Calculated properties

Crystal	Symmetry	Functional	Result
Mo3V3B4	Amm2	DFT-r2SCAN	elastic constant C11 553 GPa; elastic constant C12 169 GPa; elastic constant C13 168 GPa; elastic constant C22 563 GPa; elastic constant C23 174 GPa; elastic constant C33 546 GPa
In2Y2Ca	P4/mbm	DFT-r2SCAN	elastic constant C11 90.6 GPa; elastic constant C12 25.3 GPa; elastic constant C13 44.8 GPa; elastic constant C33 59.0 GPa; elastic constant C44 42.5 GPa; elastic constant C66 43.6 GPa
Y5AsTe5	C2/m	r2SCAN+rVV10	elastic constant C46 0.4 GPa
C20H17NO8S2	P1	r2SCAN+rVV10	elastic constant C44 5.8 GPa; elastic constant C55 4.5 GPa; elastic constant C66 2.7 GPa; elastic constant C14 0.0 GPa; elastic constant C15 -0.5 GPa; elastic constant C16 -0.1 GPa
La2SiO5	C2/c	DFT-r2SCAN	elastic constant C46 7.3 GPa
Au4CuPd5	P4/mmm	DFT-r2SCAN	elastic constant C11 224 GPa; elastic constant C12 127 GPa; elastic constant C13 161 GPa; elastic constant C33 195 GPa; elastic constant C44 71.0 GPa; elastic constant C66 36.7 GPa
Y3GeO7	C222_1	DFT-r2SCAN	elastic constant C44 105 GPa; elastic constant C55 107 GPa; elastic constant C66 72.6 GPa
Mn2TbO5	Pbam	r2SCAN+U	elastic constant C44 101 GPa; elastic constant C55 85.9 GPa; elastic constant C66 81.4 GPa
Ba2SiO2S2	P2_1/m	DFT-r2SCAN	elastic constant C46 2.8 GPa
Fe8Si2B3	Pmmn	DFT-r2SCAN	elastic constant C11 305 GPa; elastic constant C12 139 GPa; elastic constant C13 147 GPa; elastic constant C22 379 GPa; elastic constant C23 130 GPa; elastic constant C33 345 GPa
AuRh2Ti	P4/mmm	DFT-r2SCAN	elastic constant C11 327 GPa; elastic constant C12 162 GPa; elastic constant C13 175 GPa; elastic constant C33 326 GPa; elastic constant C44 145 GPa; elastic constant C66 134 GPa
Pd7InP2	I4/mmm	DFT-r2SCAN	elastic constant C11 229 GPa; elastic constant C12 158 GPa; elastic constant C13 122 GPa; elastic constant C33 246 GPa; elastic constant C44 45.3 GPa; elastic constant C66 55.7 GPa